1. NdSBr (space group No. 14): r2SCAN+rVV10 (remark: 4f moments left out) net magnetization 0.00 μ_B/atom
2. Ba8Mn8O21 (space group No. 6): HSE06, on the structure from r2SCAN+U, of the electrons alone, at long wavelengths Δn 0.151, real part of the refractive index 2.191
3. Pd3Se2 (space group No. 155): r2SCAN+rVV10 incompressibility 105 GPa
4. ordered CdSiAs0.5P1.5 (space group No. 5): r2SCAN+rVV10 with the gap of HSE06, with independent particles maximum principal index of refraction at λ = 1550 nm 3.14
5. SrSi7P10 (space group No. 1): r2SCAN meta-GGA heat of formation -0.34 eV per atom
6. TaV2C (space group No. 129): PBEsol with the coupling to phonons γ 9.98 mJ/(mol K²)
7. V6O13 (space group C2/m): r2SCAN meta-GGA imaginary part of the interband dielectric function averaged over 800–2500 nm 6.7, average 700–1350 nm optical absorption per particle volume for a small spherical nanoparticle in water 7.3 μm² per μm³, average 400–700 nm optical absorption per particle volume for a small spherical nanoparticle in water 8.9 μm² per μm³
8. MgGa2Se2S2 (space group No. 166): r2SCAN+rVV10 lowest optical phonon frequency at Γ 38 cm⁻¹, highest optical phonon frequency for q → 0 including the nonanalytic term 461 cm⁻¹, total (electronic + ionic) dielectric constant normal to the layers 6.62
9. NiMnIn2O6 (space group No. 14): HSE06, on the structure from r2SCAN+U, of the electrons alone, at long wavelengths HSE06 refractive index 2.392, birefringence Δn calculated with HSE06 0.057
10. K2LiBO3 (space group No. 5): r2SCAN meta-GGA net magnetization 0.00 μ_B/atom
11. Cu2CdSnTe3S (space group No. 8): Boltzmann equation in r2SCAN+rVV10 proportion of κL due to wave-like phonon tunnelling at 300 K (Boltzmann equation, r2SCAN) 2.00 %, max-to-min anisotropy ratio of the phonon thermal conductivity at 300 K from r²SCAN BTE calculations 1.33, worst-direction phonon thermal conductivity kph at 300 K (Boltzmann transport, r2SCAN) 3.32 W/m-K, mean phonon Γ/ω (r2SCAN+vdW, 300 K) 2.1 %, average κL at 300 K (BTE, r2SCAN) 3.95 W/m-K
12. monoclinic Cu2GeS3 (space group Cc): r2SCAN meta-GGA lattice thermal conductivity along the most conductive direction at 300 K (BTE, r2SCAN) 6.39 W/m-K
13. YTaN2 (space group No. 62): r2SCAN meta-GGA volume per atom 12.5 Å^3/atom
14. Zr4WN4 (space group No. 87): r2SCAN meta-GGA shear modulus G 151 GPa, Young's modulus of elasticity 378 GPa
15. PbTeO3 (space group P41): r2SCANh calculated minimum direct band gap 4.18 eV, calculated energy gap including spin-orbit interaction 3.68 eV, density 7.39 g cm⁻³, energy relative to the most stable decomposition products -11 meV per atom; vs lab value: PbTeO3 (cubic): density = 7.51 g/cm³ (X-ray density)
16. Nb3Bi (space group No. 223): r2SCAN meta-GGA charge-current spin polarization Pj (majority spin positive) 0.00 %, lowest intraband plasma frequency over all polarization directions 2.13 eV, ωp (maximum over directions) 2.13 eV, ρ0λ 36.5 10⁻¹⁶ Ω m², best-axis resistivity scaling figure of merit ρ0 × λ 36.5 10⁻¹⁶ Ω m², ρ0λ along the worst transport axis 36.5 10⁻¹⁶ Ω m²
17. SrRuO4 (space group P2/c): r2SCAN meta-GGA volume per atom 13.7 Å^3/atom
18. Ca3Ni4As4 (space group No. 71): r2SCAN meta-GGA net magnetization 0.00 μ_B/atom
19. AgZnGaTe3(105) surface (space group No. 122): r2SCAN+rVV10 (remark: perhaps lowered by a distortion) surface energy σ 0.44 J/m²
20. Mg3Se2S (space group P-3m1), (01-13) surface: r2SCAN meta-GGA surface energy σ 0.56 J/m²
21. Ba3ZnO4 (space group R-3c): r2SCAN+rVV10 incompressibility 82 GPa
22. Sn2Te5 (space group No. 12): HSEsol heat of formation -0.10 eV per atom
23. Na5Nd4Si4O16F (space group I-4): at 0 K, r2SCAN+rVV10 largest linear electro-optic coefficient at constant strain 0.30 pm/V, clamped Pockels figure of merit n³r maximised over direction 1.54 pm/V, maximum clamped electro-optic figure of merit n³r/ε (ε along the field) 0.12 pm/V
24. AgBiP2Se6 (space group No. 148): r2SCAN+rVV10 net magnetization 0.00 μ_B/atom